Calculated properties

tetragonal ScLaSr₃N₄ in P4mm, tetragonal / DFT-r2SCAN / formation enthalpy: -0.97 eV per atom